Calculated properties

Calculations on Li3 O8 Pd1 Ru3 (space group R-3m) with LDA+U yield a net magnetic moment of 0.20 μB per atom.